Simulation summary

## Cs2SeSO5 [#1]
GGA-PBEsol results
bulk modulus: 14 GPa